* W 4-atom cluster on α-cristobalite SiO2(101) with 4.9 Cl per square nanometre: r2SCAN+rVV10 (remark: this method missed its lab check; reactions weren't searched for, so a lower one may exist) ΔE (surface-bond-breaking vs lowest-energy intact configuration) -3.24 eV
* F on O's site in amorphous InGaZnO4 of low density (4.75 g/cm³), at an O site originally bonded to Ga at 1.86 Å, Ga at 1.89 Å, In at 2.23 Å: HSE06 hybrid DFT (remark: a learned potential made the glass; not checked against measurements; one site in one model) E_CBM - E(1+/1−) -0.40 eV
* single Ni adatom on H-terminated Si(111) (one H per surface Si atom): HSE06+D3(BJ)//r2SCAN+rVV10 (remark: the same calculation in r2SCAN+rVV10 missed its lab check on metal adatoms; the adatom is metastable, as it's lower once it enters or rearranges the surface; it lies within the top layers, so is no ordinary adatom) energy change on adsorbing an isolated atom on the surface (negative if bound) -3.102 eV
* hydroxylated monoclinic HfO2(-111), with 2.3 terminal OH and 2.3 bridging OH per nm², after replacing 0.8 OH per nm² by F, reaction OH(surface) + HF(g) → F(surface) + H2O(g), 1.31 nm² cell: r2SCAN+rVV10 (remark: not checked against measurements) mean reaction energy between zero coverage and this coverage -0.60 eV
* NH2 adsorbed on Ru(0001) precovered with 1.3 dmbd per nm², 1.59 nm² cell, dmbd: 2,3-dimethylbutadiene: RPBE//rev-vdW-DF2 (remark: the same calculation in rev-vdW-DF2 missed its lab check on clean surfaces) formation energy relative to NH3(g) and H2(g) -0.05 eV
* MoO(EtCp) adsorbed on Mo(110): r2SCAN+rVV10//rev-vdW-DF2 (remark: the same calculation in rev-vdW-DF2 missed its lab check) formation energy w.r.t. Mo(s) + CH4(g) + H2O(g) + H2(g) 4.45 eV
* Ir–ring bond cleavage in Ir(cyclo[CCHCHCHCH])(CH2CHCHCH2)* on Ir(111) to give adsorbed Ir(CH2CHCHCH2) and adsorbed cyclo[CCHCHCHCH]: RPBE//rev-vdW-DF2 (remark: the saddle has no imaginary mode on a rigid slab) activation barrier relative to the adsorbed reactant 0.97 eV